Calculations on a C vacancy near the interface of SiO2 on 4H-SiC(1-100) (3.7 Å into the 4H-SiC from interface 1, at a site bonded to 4 Si) with r2SCAN (remark: one site in one model; the same calculation in HSE06 missed its lab check) yield a (+2/+1) charge transition level above the VBM of 4H-SiC of 0.89 eV, a (+1/0) charge transition level above the VBM of 4H-SiC of 1.31 eV, a (0/-1) charge transition level above the VBM of 4H-SiC of 2.26 eV and a (-1/-2) charge transition level above the VBM of 4H-SiC of 2.44 eV.